Simulation summary

Q: What does PBEsol on HSE06 geometries give for Ru at the In position in bixbyite In2O3 (charge +1, spin 1, on the In site with 6 O at a mean 2.18 Å, about Ci symmetry, nucleus: In with 6 O at 2.12 to 2.30 Å, 3.34 Å from the atom with the most spin, mean of 2 alike) (remark: the isotropic part lacks core polarization)?
A: The Fermi contact hyperfine parameter a of ¹¹⁵In is 107 MHz and the axial component of the ¹¹⁵In hyperfine tensor, (A∥ − a_iso)/2 is 3.94 MHz.